Calculated properties

MACE-MPA-0 (machine-learned potential) run on Ir₃MoTi₂Hf₂ (space group F222, orthorhombic) finished: energy of mixing from Ti4MoIr3 and Hf4MoIr3 in the I4/mmm structure = 40.30 meV/atom
SCAN run on MoNaCl₆ (space group R3̄, rhombohedral) finished: density of states within about 0.4 eV of the Fermi level = 0.398 states/eV per atom, spin polarisation near the Fermi level = 99.09 %, largest spin moment on one atom = 0.985 μB
r²SCAN run on Ru₂Y₂BSi₂ (space group C2/m, monoclinic), point defect Ga_B, 1 in 4 finished: substitution energy = 1.70 eV
r2SCAN+SOC run on GaY₃Si₃ (space group Imm2, orthorhombic), neutral point defect V_Si (7-fold site), 35-atom cell finished: density of states within about 0.4 eV of the Fermi level = 0.511 states/eV per atom
r²SCAN run on SrCa3Ge2 (space group Pmc21), (110) surface, 4.3 Å film finished: surface energy = 0.76 J/m²
OFR2 run on CuNi₂PdSc₄ (space group R3̄m, rhombohedral), neutral point defect V_Pd, 32-atom cell finished: density of states within about 0.4 eV of the Fermi level = 0.725 states/eV per atom
r2SCAN+SOC run on IrTi₂Si₂(010) surface (space group C2/m, monoclinic), 5.8 Å film finished: density of states within about 0.2 eV of the Fermi level = 0.959 states/eV per atom
r2SCAN+SOC run on AuBaSbSe₃(010) surface (space group P2₁/m, monoclinic), 8.1 Å film finished: ionization potential = 5.05 eV
HSE06 run on AlMn₄C₂As(112̄0) surface (space group P6̄m2, hexagonal), 4.4 Å film finished: density of states within about 0.2 eV of the Fermi level = 0.260 states/eV per atom, spin polarisation near the Fermi level = -5.53 %, largest spin moment on one atom = 3.183 μB
r²SCAN run on ordered HfGa₀.₅Al₁.₅ (space group R3̄m, rhombohedral), neutral point defect Hf_Ga, 24-atom cell finished: density of states within about 0.4 eV of the Fermi level = 0.425 states/eV per atom
PBEsol run on triclinic NbBiO₄ finished: energy of formation = -2.18 eV per atom
r²SCAN run on ordered Ta₀.₅Nb₀.₅N (space group P321, trigonal), neutral point defect Ta_Nb (6-fold site), 36-atom cell finished: density of states within about 0.4 eV of the Fermi level = 0.113 states/eV per atom